At the optB88-vdW//rev-vdW-DF2 level, Al(C₂H₅)₃* → Al(C₂H₅)₂* + C₂H₅* on Al-terminated θ-CuAl₂(001) (remark: the same calculation in rev-vdW-DF2 missed its lab check; the saddle has no imaginary mode on a rigid slab) shows an ETS − EIS, with the adsorbed reactant as initial state of 0.23 eV and a transition-state energy referenced to the vapor-phase reactant of -1.07 eV.
According to r2SCAN+rVV10//rev-vdW-DF2, the reaction Co(acac)3* → Co(acac)2* + acac* on Si-terminated CoSi2(111) (acac: acetylacetonate) (remark: the same calculation in rev-vdW-DF2 missed its lab check; DFT didn't follow the whole path) has an ETS − EIS, with the adsorbed reactant as initial state of 1.00 eV and a transition-state energy referenced to the vapor-phase reactant of -0.28 eV.
According to RPBE//rev-vdW-DF2, the decomposition CNH₂* → CNH* + H* over MnP-structured RhSi (011), Si termination, axes b < a < c has an ETS − EIS, with the adsorbed reactant as initial state of 1.16 eV.
According to r2SCAN+rVV10//rev-vdW-DF2, SiF₂N(CH₃)₂ dissociation into N(CH₃)₂ and SiF₂ on the Ni-terminated (100) surface of δ-Ni₂Si (lattice axes b < a < c) (remark: the same calculation in rev-vdW-DF2 missed its lab check) has an ETS − EIS, with the adsorbed reactant as initial state of 1.39 eV.
According to r2SCAN+rVV10//rev-vdW-DF2, the reaction NH2NH* → NHNH* + H* on Ir(111) precovered with 13.6 F per nm² (1.03 nm² cell) (remark: the same calculation in rev-vdW-DF2 missed its lab check on clean surfaces' barriers; the barrier may be too high, as the path starts above the reactants' lowest state) has an ETS − EIS, with the adsorbed reactant as initial state of 1.37 eV, a reverse Ea relative to isolated adsorbed products of 1.07 eV and a change in transition-state energy from the clean surface, with both energies relative to the gas of -1.16 eV.
According to RPBE//rev-vdW-DF2, the formation of CH₂NC* and H* from CH₂NCH* on the Mo/N-terminated β-Mo₂N(001) slab (remark: the program warned about an electronic state) has an ETS − EIS, with the adsorbed reactant as initial state of 0.59 eV.
According to rev-vdW-DF2, *CH₃CH → *CH₂CH + *H on Al₃Ta(110) (Al-terminated) (remark: this method missed its lab check) has an ETS − EIS, with the adsorbed reactant as initial state of 1.24 eV.
According to optB88-vdW//rev-vdW-DF2, the reaction Ru(Me-amd)* → Ru(CH3NC(CH3)NCH2)* + H* on Ru(10-11) (Me-amd: N,N'-dimethylacetamidinate) (remark: the same calculation in rev-vdW-DF2 missed its lab check) has an ETS − EIS, with the adsorbed reactant as initial state of 0.62 eV.
According to RPBE//rev-vdW-DF2, SiO(a) → O(a) + Si(a) on the (110) face of molybdenum precovered with silicon at 16.9 atoms/nm² (lateral cell area: 1.12 nm²) (remark: the barrier may be too high, as the path starts above the reactants' lowest state) has an ETS − EIS, with the adsorbed reactant as initial state of 0.64 eV, a transition-state energy referenced to the vapor-phase reactant of -0.81 eV and a change in transition-state energy from the clean surface, with both energies relative to the gas of 1.77 eV.
At the optB88-vdW//rev-vdW-DF2 level, CH₃CH(CH₂)CH₃ ligand loss from Al(CH₃CH(CH₂)CH₃)Cl* to give AlCl* and CH₃CH(CH₂)CH₃* on the Al-terminated γ-TiAl(110) surface (remark: the same calculation in rev-vdW-DF2 missed its lab check) shows an ETS − EIS, with the adsorbed reactant as initial state of 0.42 eV.
At the rev-vdW-DF2 level, the reaction Ru(C6H6)* → Ru(cyclo[CCHCHCHCHCH])* + H* on Al-terminated RuAl(100) (remark: this method missed its lab check) shows an ETS − EIS, with the adsorbed reactant as initial state of 2.20 eV.
According to r2SCAN+rVV10//rev-vdW-DF2, the splitting of surface-bound SiH₂Br into surface-bound SiHBr and one hydrogen adatom on the molybdenum/silicon-terminated (110) face of tetragonal MoSi₂ (remark: the same calculation in rev-vdW-DF2 missed its lab check; a lower path, on which other bonds change too, may exist; further bonds break past the saddle) has an ETS − EIS, with the adsorbed reactant as initial state of 0.58 eV.
According to rev-vdW-DF2, the reaction CH2NCH2* → CH2NCH* + H* on Al/Co-terminated CoAl(110) (remark: this method missed its lab check) has an ETS − EIS, with the adsorbed reactant as initial state of 0.52 eV.
At the optB88-vdW//rev-vdW-DF2 level, the reaction AlH(dmap)* → Al(dmap)* + H* on Cu(111) (dmap: 1-dimethylamino-2-propoxide) (remark: the same calculation in rev-vdW-DF2 missed its lab check) shows an ETS − EIS, with the adsorbed reactant as initial state of 0.10 eV.
According to optB88-vdW//rev-vdW-DF2, TaBr_ads → Ta_ads + Br_ads on TaSi₂(10-12), Si-terminated (remark: the same calculation in rev-vdW-DF2 missed its lab check) has an ETS − EIS, with the adsorbed reactant as initial state of 1.43 eV.
According to optB88-vdW//rev-vdW-DF2, NH₂(ads) → NH(ads) + H(ads) on CoSi(100) with mixed Co/Si termination (remark: the same calculation in rev-vdW-DF2 missed its lab check) has an ETS − EIS, with the adsorbed reactant as initial state of 1.54 eV.